* LaNi₂P₄ (space group #139): r²SCAN unscreened plasma energy of free electrons 3.37 eV, least unscreened plasma energy over polarisations 2.66 eV, lowest plasmon 15.82 eV, sunlight absorbed by an opaque piece 52 %, daylight through a 10 nm film 28 %, width of hyperbolic range 0.00 eV
* Ba2Pt4Zn3In (space group P-4m2): r²SCAN unscreened plasma energy of free electrons 4.08 eV, least unscreened plasma energy over polarisations 2.91 eV, lowest plasmon 10.53 eV, plasmonic quality −ε1/ε2 at 633 nm 0.53, sunlight absorbed by an opaque piece 39 %, daylight through a 10 nm film 36 %